Computed values

formula & space group & system & theory & result \\
\hline
Fe$_{4}$Pd$_{4}$Ni$_{5}$ & I4/m & - & EAM (force field) & lowest zone-center optical phonon frequency (negative if imaginary) 85.77 cm-1 \\
SrPbMgH6 & P3m1 & - & N12 & lowest zone-center optical phonon frequency (negative if imaginary) 85.54 cm-1; average high-frequency dielectric constant 7.639; orientationally averaged refractive index in the long-wavelength limit 2.764; extraordinary minus ordinary refractive index 0.049 \\
Fe3Co & Immm & - & MEAM (force field) & lowest zone-center optical phonon frequency (negative if imaginary) 81.81 cm-1 \\
Pr$_{2}$PdZnO$_{6}$ & R-3 & - & MACE-MPA-0 (machine-learned potential) & lowest zone-center optical phonon frequency (negative if imaginary) -41.25 cm-1 \\
NpS (neptunium monosulfide) & Fm-3m & +2.4% equibiaxial strain in (001) & DFT-PBEsol & lowest zone-center optical phonon frequency (negative if imaginary) 276.1 cm-1 \\
Co$_{5}$Ni$_{3}$Pt$_{2}$ & Amm2 & - & SevenNet-l3i5 (machine-learned potential) & lowest zone-center optical phonon frequency (negative if imaginary) 45.60 cm-1 \\
In$_{6}$N$_{4}$PAs & P3m1 & - & SevenNet-0 (machine-learned potential) & lowest zone-center optical phonon frequency (negative if imaginary) 13.34 cm-1 \\
ZnIn2PbAs4 & I-42m & - & PET-OMat-S (machine-learned potential) & lowest zone-center optical phonon frequency (negative if imaginary) 50.27 cm-1 \\